r2SCAN+U predicts that trigonal VNiAsO₆ [P3̄1c, #163] has an elastic stiffness C11 of 353 GPa, an elastic stiffness C12 of 171 GPa, an elastic stiffness C13 of 81.5 GPa, an elastic stiffness C33 of 211 GPa, an elastic stiffness C44 of 64.7 GPa and an elastic stiffness C15 of 4.6 GPa. r2SCAN meta-GGA gives CaMg5In2 [Immm] an elastic stiffness C11 of 37.7 GPa, an elastic stiffness C12 of 33.4 GPa, an elastic stiffness C13 of 31.9 GPa, an elastic stiffness C22 of 75.6 GPa, an elastic stiffness C23 of 25.3 GPa and an elastic stiffness C33 of 75.2 GPa.